Computed values

rev-vdW-DF2 run on CHCCHCHCHC adsorbed on the NiSi (010) facet terminated by nickel and silicon (b axis shortest, c axis longest) (remark: the surface itself rearranges) finished: smallest bond length between C of the adsorbate and Si of the surface = 1.84 angstrom, smallest bond length between C of the adsorbate and Ni of the surface = 2.04 angstrom, longest carbon-carbon bond length in the adsorbate = 1.46 angstrom